Calculated properties

Task: estimate the r2SCAN+rVV10 result for Pt(MeCp)Me3 adsorbed on bare MgO(100) (coverage 0.71 per nm², intact).
Answer: closest-contact distance between adsorbate H and surface Mg atoms not bonded to each other 2.49 angstrom and largest Δd(Pt-C) on adsorption -0.014 angstrom